CdZnSn2Sb4 in Pc by r²SCAN+rVV10 => volume 32.7 Å³/atom
Ta5CN4 in P-6m2 by r2SCAN => volume 10.9 Å³/atom